Compound & Symmetry & System & Functional & ¹¹B isotropic HFCC [MHz] & A$_{dip}$(¹¹B) (A∥ = A$_{iso}$ + 2A_dip) [MHz] & C$_Q$(¹¹B) [MHz] & N↑ − N↓ in the atom's Voronoi cell [electrons] \\
\hline
h-BN & P63/mmc & N on B's site next to interstitial H, at the measured lattice, charge 0, spin 1/2, about Cs symmetry, nucleus: B with 3 N at 1.45 to 1.48 Å, 2.51 Å from the atom with the most spin, mean of 2 alike & PBEsol on HSE06 geometries & 9.45 & 3.09 & 3.11 & 0.043 \\